{"compound": "β-Ni3Sb", "method": "DFT-PBE", "density [g/cm³]": 9.472, "mean distance to the nearest neighbour [Å]": 2.569, "lattice constant a [Å]": 5.933, "mean distance from the Sb site to its 8 nearest neighbours [Å]": 2.569, "lab value": "a = 6.066 Å (cubic)"}
{"compound": "HfSSe", "space_group": "P3m1", "method": "PBE+D3(BJ)", "density [g/cm³]": 7.009, "mean distance to the nearest neighbour [Å]": 2.579, "lattice constant a [Å]": 3.655, "lattice constant c [Å]": 5.928, "mean distance from the Hf site to its 6 nearest neighbours [Å]": 2.601}